DFT results

At the r2SCAN+rVV10 level, Mn$_3$Zn$_2$Al in No. 65 shows an E$_f$ of -0.18 eV/atom.